Simulation summary

crystal  case  theory  remark  result
surface decomposition of Ru(CO)* to Ru* + CO* over Ru(10-11)  -  harmonic transition-state theory on r2SCAN+rVV10//rev-vdW-DF2  the same calculation in rev-vdW-DF2 missed its lab check on barriers  log10 of the forward rate constant in s⁻¹ at 200 °C 10.5; log10 of the forward rate constant in s⁻¹ at 300 °C 10.9; log10 of the forward rate constant in s⁻¹ at 400 °C 11.2; 300 °C reverse rate constant per site at unit coverages, log10(k/s⁻¹) 10.6
reaction Rh(EtCp)* → Rh(cyclo[C(CHCH3)CHCHCHCH])* + H* on Rh(111) precovered with 4.0 N per nm²  in-plane cell area 1.01 nm²  harmonic transition-state theory on r2SCAN+rVV10//rev-vdW-DF2  the same calculation in rev-vdW-DF2 missed its lab check on clean surfaces' barriers; the slab's lower magnetic state isn't used  log10 of the forward rate constant in s⁻¹ at 200 °C 3.6; log10 of the forward rate constant in s⁻¹ at 300 °C 5.1; log10 of the forward rate constant in s⁻¹ at 400 °C 6.2; 300 °C reverse rate constant per site at unit coverages, log10(k/s⁻¹) 7.4
HBr_ads → Br_ads + H_ads on the Si termination of C49-TiSi2(021) (unit cell with a < c < b)  -  harmonic transition-state theory on optB88-vdW//rev-vdW-DF2  the same calculation in rev-vdW-DF2 missed its lab check on barriers  log10 of the forward rate constant in s⁻¹ at 200 °C 12.1; log10 of the forward rate constant in s⁻¹ at 300 °C 12.1; log10 of the forward rate constant in s⁻¹ at 400 °C 12.1; 300 °C reverse rate constant per site at unit coverages, log10(k/s⁻¹) -1.7; log10 of the probability of reaction per surface impingement from the gas at 300 °C -0.3
HI_ads → H_ads + I_ads on I-precovered Mo(110), with 6.2 × 10^14 I atoms/cm² already on the surface  in-plane cell area 1.12 nm²  harmonic transition-state theory on optB88-vdW//rev-vdW-DF2  the same calculation in rev-vdW-DF2 missed its lab check on clean surfaces' barriers  log10 of the forward rate constant in s⁻¹ at 200 °C 12.3; log10 of the forward rate constant in s⁻¹ at 300 °C 12.5; log10 of the forward rate constant in s⁻¹ at 400 °C 12.6; 300 °C reverse rate constant per site at unit coverages, log10(k/s⁻¹) -5.0
surface reaction CHCHCC(C)O* + O* ⟶ CCHCC(C)O* + OH* on the Ir(211) slab  -  harmonic transition-state theory on rev-vdW-DF2  this method missed its lab check on barriers  log10 of the forward rate coefficient in s⁻¹ per surface site at 200 °C, for unit coverages of the reactants -6.7; log10 of the forward rate coefficient in s⁻¹ per surface site at 300 °C, for unit coverages of the reactants -3.3; log10 of the forward rate coefficient in s⁻¹ per surface site at 400 °C, for unit coverages of the reactants -0.9; 300 °C reverse rate constant per site at unit coverages, log10(k/s⁻¹) -1.0
dissociation of adsorbed CH3NC(CH2)NCH3 into adsorbed CH3NCNCH3 and CH2 on the Si-terminated CoSi2(111) surface  -  harmonic transition-state theory on optB88-vdW//rev-vdW-DF2  the same calculation in rev-vdW-DF2 missed its lab check on barriers; no saddle, as the path falls straight to the products  log10 of the forward rate constant in s⁻¹ at 200 °C 2.2; log10 of the forward rate constant in s⁻¹ at 300 °C 4.4; log10 of the forward rate constant in s⁻¹ at 400 °C 5.9; 300 °C reverse rate constant per site at unit coverages, log10(k/s⁻¹) 3.7
NH3* + O* → NH2* + OH* step on the (111) surface of NiSi with mixed Ni/Si termination  -  harmonic transition-state theory on r2SCAN+rVV10//rev-vdW-DF2  the same calculation in rev-vdW-DF2 missed its lab check on barriers  log10 of the forward rate coefficient in s⁻¹ per surface site at 200 °C, for unit coverages of the reactants 6.3; log10 of the forward rate coefficient in s⁻¹ per surface site at 300 °C, for unit coverages of the reactants 7.3; log10 of the forward rate coefficient in s⁻¹ per surface site at 400 °C, for unit coverages of the reactants 8.0; 300 °C reverse rate constant per site at unit coverages, log10(k/s⁻¹) 5.7
OH_ads → H_ads + O_ads on RhAl(110), Al/Rh-terminated  -  harmonic transition-state theory on r2SCAN+rVV10//rev-vdW-DF2  the same calculation in rev-vdW-DF2 missed its lab check on barriers  log10 of the forward rate constant in s⁻¹ at 200 °C 5.0; log10 of the forward rate constant in s⁻¹ at 300 °C 6.3; log10 of the forward rate constant in s⁻¹ at 400 °C 7.3; 300 °C reverse rate constant per site at unit coverages, log10(k/s⁻¹) 1.8
*BH2Br → *BHBr + *H over W(110)  -  harmonic transition-state theory on r2SCAN+rVV10//rev-vdW-DF2  the same calculation in rev-vdW-DF2 missed its lab check on barriers  log10 of the forward rate constant in s⁻¹ at 200 °C 9.6; log10 of the forward rate constant in s⁻¹ at 300 °C 10.3; log10 of the forward rate constant in s⁻¹ at 400 °C 10.9; 300 °C reverse rate constant per site at unit coverages, log10(k/s⁻¹) 7.6; log10 of the probability of reaction per surface impingement from the gas at 300 °C 0.0